Calculated properties

formula	case	theory	remark	lower-bound log₁₀ uptake-rate ratio, TiN(100)/Si3N4, at 150 °C	lower-bound log₁₀ uptake-rate ratio, TiN(100)/Si3N4, at 250 °C	lower-bound log₁₀ uptake-rate ratio, TiN(100)/Si3N4, at 350 °C	upper bound on log10(r_TiN(100)/r_Si3N4) at 150 °C	upper bound on log10(r_TiN(100)/r_Si3N4) at 250 °C	upper bound on log10(r_TiN(100)/r_Si3N4) at 350 °C
bare TiN(100) surface relative to an amorphous Si3N4 surface with NH2 and NH densities of 4.3 and 4.3 nm⁻²	initial uptake of (1-ethyl-1,4-cyclohexadiene)(ethylbenzene)ruthenium after the inhibitor butanal (100 Pa; a full layer wherever it stays), precursor pressure of 10 Pa	transition-state theory on rev-vdW-DF2//r2SCAN+rVV10 (no better than guessing on published processes)	this method missed its lab check on sticking probabilities; first steps on ideal surfaces, not a film's selectivity; one patch of a glass that a learned potential made; the limits are for a further step that takes 1 s or no time; the slab has a lower form; this approach missed its lab check on selectivity; uptake on Si3N4 is rough; uptake on TiN(100) may be too low	-47.2	-37.9	-31.6	-41.1	-33.7	-28.7